Simulation summary

Q: What does SG4 give for B2 PdAl (-1.2% biaxial strain in the (001) plane) (remark: doubtful: the k-mesh, or the interpolation on it, may be too coarse)?
A: The energy relative to the unstrained cell is 0.705 meV/atom and the mean in-plane stress, positive in tension is -1.232 GPa.